* an adlayer of chd on Rh(211), 1.78 nm² cell, chd: 1,3-cyclohexadiene: RPBE//rev-vdW-DF2 (remark: not checked against measurements) mean adsorption energy (per adsorbate, negative for favorable adsorption) at a surface density of 0.6 nm⁻² -1.51 eV, mean adsorption energy (per adsorbate, negative for favorable adsorption) at a surface density of 1.1 nm⁻² -1.44 eV, mean adsorption energy (per adsorbate, negative for favorable adsorption) at a surface density of 1.7 nm⁻² -1.35 eV, mean adsorption energy (per adsorbate, negative for favorable adsorption) at a surface density of 2.2 nm⁻² -1.28 eV, mean adsorption energy (per adsorbate, negative for favorable adsorption) at a surface density of 3.4 nm⁻² -0.04 eV
* C6H6-covered Mo(111), cell cross-section 1.2 nm^2: r2SCAN+rVV10//rev-vdW-DF2 (remark: not checked against measurements) mean adsorption energy (per adsorbate, negative for favorable adsorption) at a surface density of 0.8 nm⁻² -2.27 eV, mean adsorption energy (per adsorbate, negative for favorable adsorption) at a surface density of 1.7 nm⁻² -2.13 eV, mean adsorption energy (per adsorbate, negative for favorable adsorption) at a surface density of 2.5 nm⁻² -2.00 eV, mean adsorption energy (per adsorbate, negative for favorable adsorption) at a surface density of 3.3 nm⁻² -1.70 eV
* an adlayer of NH3 on Ir(211), 1.09 nm² cell: rev-vdW-DF2 mean adsorption energy (per adsorbate, negative for favorable adsorption) at a surface density of 0.9 nm⁻² -1.46 eV, mean adsorption energy (per adsorbate, negative for favorable adsorption) at a surface density of 3.7 nm⁻² -1.17 eV, mean adsorption energy (per adsorbate, negative for favorable adsorption) at a surface density of 5.5 nm⁻² -0.98 eV, mean adsorption energy (per adsorbate, negative for favorable adsorption) at a surface density of 7.3 nm⁻² -0.79 eV
* C6H6 adlayer on the Si-terminated MoSi2(112) surface (tetragonal phase), cell cross-section 1.65 nm^2: RPBE//rev-vdW-DF2 (remark: not checked against measurements) mean adsorption energy (per adsorbate, negative for favorable adsorption) at a surface density of 0.6 nm⁻² 0.29 eV, mean adsorption energy (per adsorbate, negative for favorable adsorption) at a surface density of 1.2 nm⁻² 0.34 eV, mean adsorption energy (per adsorbate, negative for favorable adsorption) at a surface density of 1.8 nm⁻² 0.54 eV
* adlayer of dmbd on Ru(10-11), 1.59 nm² cell, dmbd: 2,3-dimethylbutadiene: optB88-vdW//rev-vdW-DF2 (remark: not checked against measurements) mean adsorption energy (per adsorbate, negative for favorable adsorption) at a surface density of 0.6 nm⁻² -2.62 eV, mean adsorption energy (per adsorbate, negative for favorable adsorption) at a surface density of 1.3 nm⁻² -2.45 eV, mean adsorption energy (per adsorbate, negative for favorable adsorption) at a surface density of 1.9 nm⁻² -2.47 eV, mean adsorption energy (per adsorbate, negative for favorable adsorption) at a surface density of 2.5 nm⁻² -2.40 eV, mean adsorption energy (per adsorbate, negative for favorable adsorption) at a surface density of 3.2 nm⁻² -1.85 eV, mean adsorption energy (per adsorbate, negative for favorable adsorption) at a surface density of 3.8 nm⁻² -1.47 eV
* AlF adlayer on the Al/Ni-terminated NiAl(110) surface, cell cross-section 0.94 nm^2: rev-vdW-DF2 (remark: not checked against measurements; lies above a mixture of thinner and denser layers in rev-vdW-DF2) mean adsorption energy (per adsorbate, negative for favorable adsorption) at a surface density of 4.3 nm⁻² -2.17 eV, mean adsorption energy (per adsorbate, negative for favorable adsorption) at a surface density of 6.4 nm⁻² -2.27 eV, mean adsorption energy (per adsorbate, negative for favorable adsorption) at a surface density of 11.7 nm⁻² -2.21 eV
* adlayer of cod on Si-terminated IrSi(011) (axes b < a < c), 1.57 nm² cell, cod: 1,5-cyclooctadiene: RPBE//rev-vdW-DF2 (remark: not checked against measurements) mean adsorption energy (per adsorbate, negative for favorable adsorption) at a surface density of 0.6 nm⁻² -0.03 eV, mean adsorption energy (per adsorbate, negative for favorable adsorption) at a surface density of 1.3 nm⁻² 0.03 eV, mean adsorption energy (per adsorbate, negative for favorable adsorption) at a surface density of 1.9 nm⁻² -0.10 eV, mean adsorption energy (per adsorbate, negative for favorable adsorption) at a surface density of 2.5 nm⁻² -0.09 eV, mean adsorption energy (per adsorbate, negative for favorable adsorption) at a surface density of 3.2 nm⁻² 0.45 eV, mean adsorption energy (per adsorbate, negative for favorable adsorption) at a surface density of 3.8 nm⁻² 0.96 eV
* adlayer of PF3 on the Si termination of MnP-type RhSi(011) in the b < a < c setting, cell cross-section 1.58 nm^2: rev-vdW-DF2 (remark: not checked against measurements) mean adsorption energy (per adsorbate, negative for favorable adsorption) at a surface density of 4.4 nm⁻² -1.05 eV, mean adsorption energy (per adsorbate, negative for favorable adsorption) at a surface density of 5.1 nm⁻² -1.01 eV
* an adlayer of CO on Al-terminated Al3Ti(110), 1.4 nm² cell: rev-vdW-DF2 (remark: not checked against measurements; the surface itself rearranges) mean adsorption energy (per adsorbate, negative for favorable adsorption) at a surface density of 6.4 nm⁻² -1.05 eV, mean adsorption energy (per adsorbate, negative for favorable adsorption) at a surface density of 8.6 nm⁻² -0.99 eV
* layer of adsorbed CH3 on silicon-terminated CoSi2 (111), cell cross-section 1.12 nm^2: optB88-vdW//rev-vdW-DF2 (remark: not checked against measurements; at best metastable in rev-vdW-DF2; a forced packing, past saturation) mean adsorption energy (per adsorbate, negative for favorable adsorption) at a surface density of 12.6 nm⁻² -1.35 eV
* NH3 adlayer on the Al/Co-terminated CoAl(110) surface, cell cross-section 0.91 nm^2: optB88-vdW//rev-vdW-DF2 (remark: not checked against measurements) mean adsorption energy (per adsorbate, negative for favorable adsorption) at a surface density of 1.1 nm⁻² -0.92 eV, mean adsorption energy (per adsorbate, negative for favorable adsorption) at a surface density of 2.2 nm⁻² -0.84 eV, mean adsorption energy (per adsorbate, negative for favorable adsorption) at a surface density of 3.3 nm⁻² -0.76 eV, mean adsorption energy (per adsorbate, negative for favorable adsorption) at a surface density of 4.4 nm⁻² -0.70 eV, mean adsorption energy (per adsorbate, negative for favorable adsorption) at a surface density of 5.5 nm⁻² -0.61 eV, mean adsorption energy (per adsorbate, negative for favorable adsorption) at a surface density of 6.6 nm⁻² -0.52 eV
* layer of adsorbed NH3 on aluminum-terminated Al3Ta (110), cell cross-section 1.4 nm^2: optB88-vdW//rev-vdW-DF2 (remark: not checked against measurements) mean adsorption energy (per adsorbate, negative for favorable adsorption) at a surface density of 0.7 nm⁻² -0.86 eV, mean adsorption energy (per adsorbate, negative for favorable adsorption) at a surface density of 2.9 nm⁻² -0.72 eV, mean adsorption energy (per adsorbate, negative for favorable adsorption) at a surface density of 4.3 nm⁻² -0.65 eV, mean adsorption energy (per adsorbate, negative for favorable adsorption) at a surface density of 5.7 nm⁻² -0.55 eV